A mercury-on-gold substitution (Hg_Au) in Pd2AuZn (P4/mmm) (1-in-8 replacement) was studied in HSE06, where its density of states within about 0.4 eV of the Fermi level equals 0.204 states/eV per atom.
In the lab, Na2MoO4 (Fd-3m) shows an optical gap of 4.57 eV (absorption edge from [F(R)hv]^2 plot, UV-Vis diffuse reflectance). Na2MoO4 (Fddd) was studied in HSE06, where its calculated widest gap near the Fermi level equals 5.833 eV and its calculated gap between filled and empty levels equals 5.833 eV.
A neutral oxygen-site vacancy (V_O) (2-fold site) in PTO (P2_1/m) (30-atom simulation cell, with respect to the elemental phases) was studied in PBEsol (remark: doubtful: it relaxed to a cell whose proportions differ from the given one's by over 8%), where its formation energy equals 4.49 eV.
RuCo5Al6 (Cmmm) was studied in SevenNet-0 (machine-learned potential), where its formation energy equals -0.64 eV/atom.